Crystal, Space group, System, Method, Result
In4Zr9C6, "P63/mmc, hexagonal", -, r2SCAN, density 6.87 g/cm³; energy above competing phases 5 meV/atom; cohesive energy 6.46 eV/atom; states at Fermi level 0.26 per eV per atom
TiRaO3 (211) surface, "Pm-3m, cubic", -, r2SCAN+rVV10, surface energy 0.9 J/m2
Pd9Ac8Se12, "I-42d, tetragonal", -, HSE06, calculated band gap 1.3 eV
Ga3FeZn8O9N3 (120) surface, "P1, triclinic", -, r2SCAN, surface energy 1.2 J/m2
Cu3As (tricopper arsenide), "Pm-3m, cubic", (111) surface plane, the study of adsorption in HSE06+D4 (starting from r2SCAN's structures), adsorption energy of S by HSE06+D4 -0.69 eV
CuRbGeS3, "C2/c, monoclinic", -, r2SCAN, shear modulus 16 GPa; Young's modulus 42 GPa
AgCs6I5, "P-3m1, trigonal", H in an interstitial position, "r2SCAN+rVV10, against HSE06's band edges", "defect's donor level, below the conduction-band bottom 1.46 eV; defect's acceptor level, above the valence-band top 2.34 eV; defect's deepest level, from the nearer band edge 1.45 eV"
Sn4Cu4Ti3, "P-43m, cubic", -, r2SCAN, density 6.79 g/cm³; cohesive energy 4.02 eV/atom
Pt4Li, "P63/mmc, hexagonal", -, r2SCAN, energy of formation 0.1 eV/atom
HgZn37MnPtTe40, Pm, -, r2SCAN+rVV10, energy of formation -0.5 eV/atom
Fe2Zn4O7, "P21/m, monoclinic", -, r2SCAN+U, bulk modulus 46 GPa
CrGaAg2Se4, "C2, monoclinic", -, r2SCAN+rVV10, energy of formation -0.4 eV/atom
CaCoSi2, P21/m, "(100) surface, no spin", r2SCAN, surface energy 1.1 J/m2
AlNaGeSe4, "I-4, tetragonal", -, r2SCAN+rVV10, net moment 0.0 μB/atom
V4Re, I4/m, -, r2SCAN, bulk modulus 231 GPa
InCsB2N2, "P-6m2, hexagonal", no spin, r2SCAN+rVV10, volume 23 Å³/atom